Within DFT-r2SCAN, trigonal CaTiTeO6 in P312 (T/K = 300) is found to have a phononic part of the thermal conductivity of 7.1 W m-1 K-1, a phonon thermal conductivity of the isotopically pure crystal of 7.2 W m-1 K-1, a lattice thermal conductivity κL for 100 nm grains of 4.9 W m-1 K-1, a phonon thermal diffusivity of 3.0 mm²/s, an isochoric heat capacity per unit volume of 2.37 MJ/(m³ K) and a heat-capacity-weighted phonon–phonon linewidth in per cent of frequency of 1.7.
Within DFT-r2SCAN, rhombohedral zinc platinum fluoride ZnPtF6 in R-3 (T/K = 600) is found to have a phononic part of the thermal conductivity of 3.3 W m-1 K-1, a phonon thermal conductivity of the isotopically pure crystal of 3.3 W m-1 K-1, a lattice thermal conductivity κL for 100 nm grains of 2.9 W m-1 K-1, a phonon thermal diffusivity of 1.0 mm²/s, an isochoric heat capacity per unit volume of 3.19 MJ/(m³ K) and a heat-capacity-weighted phonon–phonon linewidth in per cent of frequency of 6.3.
Within r2SCAN+rVV10, tetragonal mercury cadmium telluride HgCd3Te4 in I-42m (T/K = 300) is found to have a lattice thermal conductivity along the a axis of 1.2 W m-1 K-1, a κL,b of 1.2 W m-1 K-1 and a phonon thermal conductivity parallel to c of 1.2 W m-1 K-1.
Within DFT-r2SCAN, beta′-Mg9Si5 (T/K = 300) is found to have a lattice thermal conductivity along the a axis of 2.5 W m-1 K-1, a κL,b of 2.5 W m-1 K-1 and a phonon thermal conductivity parallel to c of 2.6 W m-1 K-1.